Task: estimate the PBEsol ΔSCF on r2SCAN+rVV10 geometries result for a C atom (bonded to H, 2 C and Mg; one of 5 alike) of intact adsorbed MgCp2 on Ru(0001) with a quarter monolayer of atomic oxygen adsorbed at hcp hollows in a (2×2) arrangement (adsorbed at an areal density of 0.99/nm²) (remark: its lab check passed, but had no case like this; partly dissociated, with a bond stretched by over 18%).
Answer: C 1s BE (vs. E_F, one-point calibration to experiment) 284.22 eV